crystal; space group; system; theory; E_CBM − E_peak for the first N K-edge XANES peak (BSE) [eV]; X-ray linear dichroism (XLD) at the nitrogen K edge [Mb]
triclinic MgAl14O18(NO3)2(OH)6; P-1, triclinic; element: N; BSE on r2SCAN; 6.2; 21.64
Ga3N2O2F11; C2/c; element: N; BSE on r2SCAN; 7.5; 24.81